Computed values

* WCr (Pm$\bar{3}$m, #221): DFT (LDA) (remark: doubtful: it includes the strain energy of another functional's geometry) formation energy 0.06 eV per atom